Calculations on Sr2ZrRuO6 (space group C2/m, no. 12) with PBE yield an average volume per atom of 13.3 Å³ per atom.